Calculated properties

[PBE0] ordered Mg0.25Cd0.25Zn0.5Se0.5S0.5 [Cm, no. 8] (remark: doubtful: it includes the strain energy of another functional's geometry): ΔE_mix vs. Cm MgCdZn2Se4 and Cm MgCdZn2S4 = -0.377 meV/atom